formula; case; theory; remark; minimum Al–Al bond length [Å]; d_max(Al–Al) [Å]; distance from surface Al to the bonded Zn atom of the adsorbate [Å]
adsorbate-free Al(111); "surface Al atom (bonded to 9 Al, and to Zn of the adsorbate; 0.1 Å above the adsorbate-free surface's top heavy atom; one of 3 alike) beside reacted ZnEt2 (split into C2H5Zn (on Al) and C2H5 (on Al)), adsorbed at a surface density of 0.91 × 10¹⁴ per cm²"; r2SCAN+rVV10; other products may be lower; 2.78; 2.91; 2.60